## amorphous indium gallium zinc oxide with an atomic ratio of In:Ga:Zn = 10:1:1, In atom (bonded to 5 O at 2.04 to 2.25 Å), undefected host, quenched structure no. 4
HSE06 on r²SCAN geometries results
remark: such values missed their lab check, which had only other elements; a learned potential made the glass
C_Q (e²qQ/h) of ¹¹⁵In: 408 MHz

## low-density amorphous InGaZnO$_{4}$ (5.24 g/cm³), In atom (bonded to 6 O; 3.25 Å from the defect) at interstitial H (charge -1; as a hydroxyl; nearest metals Zn at 2.3 Å, Zn at 2.6 Å, In at 2.9 Å, In at 3.0 Å and In at 3.3 Å)
LAK on r²SCAN geometries results
remark: such values missed their lab check, which had only other elements; a learned potential made the glass; metals trap two of the electrons, and in HSE06 such forms are almost never as stable as charge +1
C_Q (e²qQ/h) of ¹¹⁵In: 214 MHz

## a-In-Ga-O (cation ratio In:Ga = 3:1), In atom (bonded to 6 O at 2.13 to 2.26 Å), undefected host, quenched structure no. 2
r²SCAN with semicore states results
remark: such values missed their lab check, which had only other elements; a learned potential made the glass
C_Q (e²qQ/h) of ¹¹⁵In: -188 MHz

## amorphous indium gallium zinc oxide with an atomic ratio of In:Ga:Zn = 2:1:1, In atom (bonded to 6 O at 2.15 to 2.23 Å), undefected host, quenched structure no. 1
r2SCAN results
remark: such values missed their lab check, which had only other elements; a learned potential made the glass; the sign means little, as η is near 1
C_Q (e²qQ/h) of ¹¹⁵In: -61 MHz
asymmetry parameter η of the electric field gradient tensor: 0.94

## amorphous indium gallium zinc oxide with an atomic ratio of In:Ga:Zn = 2:1:3, In atom (bonded to 5 O; 3.86 Å from the defect) at an O vacancy (charge 0; the missing O was bonded to 1 In, 2 Ga and 1 Zn; nearest metals Ga at 1.5 Å, In at 1.9 Å, Zn at 2.0 Å, Ga at 2.4 Å and In at 3.2 Å)
HSE06 on r²SCAN geometries results
remark: such values missed their lab check, which had only other elements; a learned potential made the glass
C_Q (e²qQ/h) of ¹¹⁵In: 248 MHz

## amorphous indium gallium zinc oxide with an atomic ratio of In:Ga:Zn = 3:1:1, In atom (bonded to 5 O; 3.24 Å from the defect) at interstitial H (charge -1; as H on metal; nearest metals In at 1.9 Å, In at 2.1 Å, In at 2.9 Å, In at 3.2 Å and In at 3.7 Å)
r2SCAN results
remark: such values missed their lab check, which had only other elements; a learned potential made the glass; usually not the lowest form at this charge; includes a lasting rearrangement of the glass
C_Q (e²qQ/h) of ¹¹⁵In: -328 MHz
asymmetry parameter η of the electric field gradient tensor: 0.87

## amorphous indium gallium zinc oxide with an atomic ratio of In:Ga:Zn = 5:1:3, In atom (bonded to 5 O; 2.82 Å from the defect) at an O vacancy holding two H (charge +2; as one H on metal and a hydroxyl; the missing O was bonded to 3 In and 1 Ga; nearest metals Ga at 1.8 Å, In at 2.3 Å, In at 2.3 Å, In at 2.3 Å and In at 3.5 Å)
LAK on r²SCAN geometries results
remark: such values missed their lab check, which had only other elements; a learned potential made the glass
C_Q (e²qQ/h) of ¹¹⁵In: -255 MHz

## amorphous indium gallium zinc oxide with an atomic ratio of In:Ga:Zn = 4:1:1, In atom (bonded to 5 O at 2.05 to 2.19 Å) (the higher in coupling of 2 such), undefected host, quenched structure no. 4
LAK on r²SCAN geometries results
remark: such values missed their lab check, which had only other elements; a learned potential made the glass
C_Q (e²qQ/h) of ¹¹⁵In: 106 MHz

## a-In-Zn-O (cation ratio In:Zn = 1:1), In atom (bonded to 5 O; 3.33 Å from the defect) at interstitial H (charge +1; as a hydroxyl; nearest metals Zn at 2.5 Å, Zn at 2.5 Å, In at 2.8 Å, In at 2.9 Å and In at 3.1 Å)
HSE06 on r²SCAN geometries results
remark: such values missed their lab check, which had only other elements; a learned potential made the glass
C_Q (e²qQ/h) of ¹¹⁵In: 183 MHz

## In$_{2}$O$_{3}$ with an amorphous structure, In atom (with a share of the trapped electrons; neighbours O at 2.05, 2.07 and 2.29 Å; nearest metal In at 2.87 Å; 1.62 Å from the defect) at an O vacancy (charge 0; the missing O was bonded to 4 In; nearest metals In at 1.6 Å, In at 1.8 Å, In at 2.2 Å, In at 2.5 Å and In at 3.6 Å)
LAK on r²SCAN geometries results
remark: such values missed their lab check, which had only other elements; a learned potential made the glass
C_Q (e²qQ/h) of ¹¹⁵In: -398 MHz
asymmetry parameter η of the electric field gradient tensor: 0.80

## amorphous indium gallium zinc oxide with an atomic ratio of In:Ga:Zn = 3:1:2, In atom (bonded to 5 O at 2.08 to 2.16 Å), undefected host, quenched structure no. 7
r²SCAN with semicore states results
remark: such values missed their lab check, which had only other elements; a learned potential made the glass
C_Q (e²qQ/h) of ¹¹⁵In: 223 MHz

## a-In-Zn-O (cation ratio In:Zn = 5:1), In atom (bonded to 6 O at 2.14 to 2.39 Å), undefected host, quenched structure no. 2
LAK on r²SCAN geometries results
remark: such values missed their lab check, which had only other elements; a learned potential made the glass; the sign means little, as η is near 1
C_Q (e²qQ/h) of ¹¹⁵In: -116 MHz

## amorphous In-Ga-Zn oxide (In:Ga:Zn = 2:2:1), In atom (bonded to 6 O at 2.11 to 2.29 Å), defect-free, quenched sample 7
r²SCAN with semicore states results
remark: such values missed their lab check, which had only other elements; a learned potential made the glass
C_Q (e²qQ/h) of ¹¹⁵In: -207 MHz

## a-In-Zn-O (cation ratio In:Zn = 1:3), In atom (bonded to 6 O at 2.09 to 2.58 Å), undefected host, quenched structure no. 1
LAK on r²SCAN geometries results
remark: such values missed their lab check, which had only other elements; a learned potential made the glass
C_Q (e²qQ/h) of ¹¹⁵In: 264 MHz

## amorphous indium gallium zinc oxide with an atomic ratio of In:Ga:Zn = 2:3:1, In atom (with a share of the trapped electrons; neighbours O at 2.13, 2.21, 2.22 and 2.42 Å; nearest metal Ga at 2.69 Å; 2.03 Å from the defect) at an O vacancy (charge 0; the missing O was bonded to 1 In, 1 Ga and 1 Zn; nearest metals Ga at 1.4 Å, Zn at 2.0 Å, In at 2.0 Å, In at 3.3 Å and Zn at 3.4 Å)
HSE06 on r²SCAN geometries results
remark: such values missed their lab check, which had only other elements; a learned potential made the glass; the sign means little, as η is near 1
C_Q (e²qQ/h) of ¹¹⁵In: -300 MHz
asymmetry parameter η of the electric field gradient tensor: 0.92

## amorphous indium gallium zinc oxide with an atomic ratio of In:Ga:Zn = 5:1:6, In atom (bonded to 5 O and 1 H; to 6 O without the defect; 1.85 Å from the defect) at an O vacancy holding two H (charge 0; as two H on metals; the missing O was bonded to 1 In and 3 Zn; nearest metals Zn at 1.9 Å, Zn at 1.9 Å, In at 2.1 Å, Zn at 2.2 Å and In at 3.6 Å)
HSE06 on r²SCAN geometries results
remark: such values missed their lab check, which had only other elements; a learned potential made the glass
C_Q (e²qQ/h) of ¹¹⁵In: 111 MHz

## amorphous indium gallium zinc oxide with an atomic ratio of In:Ga:Zn = 4:2:3, In atom (bonded to 6 O; 3.59 Å from the defect) at an O vacancy (charge +2; the missing O was bonded to 1 In, 1 Ga and 1 Zn; nearest metals Zn at 2.0 Å, Ga at 2.5 Å, In at 2.5 Å, Zn at 3.2 Å and Ga at 3.6 Å)
r2SCAN results
remark: such values missed their lab check, which had only other elements; a learned potential made the glass
C_Q (e²qQ/h) of ¹¹⁵In: -203 MHz
asymmetry parameter η of the electric field gradient tensor: 0.73

## amorphous indium gallium zinc oxide with an atomic ratio of In:Ga:Zn = 2:1:2, In atom (bonded to 5 O; 2.86 Å from the defect) at interstitial H (charge -1; as a hydroxyl; nearest metals In at 2.6 Å, Zn at 2.7 Å, In at 2.7 Å, In at 2.7 Å and In at 2.8 Å)
HSE06 on r²SCAN geometries results
remark: such values missed their lab check, which had only other elements; a learned potential made the glass; it may ionize in a larger cell; metals trap two of the electrons, and in HSE06 such forms are almost never as stable as charge +1; includes a lasting rearrangement of the glass
C_Q (e²qQ/h) of ¹¹⁵In: 318 MHz

## amorphous In-Ga oxide (In:Ga = 2:1), In atom (bonded to 6 O; 2.58 Å from the defect) at interstitial H (charge -1; as a hydroxyl; nearest metals In at 2.4 Å, In at 2.6 Å, In at 2.7 Å, In at 2.8 Å and Ga at 3.1 Å)
HSE06 on r²SCAN geometries results
remark: such values missed their lab check, which had only other elements; a learned potential made the glass; metals trap two of the electrons, and in HSE06 such forms are almost never as stable as charge +1
C_Q (e²qQ/h) of ¹¹⁵In: 247 MHz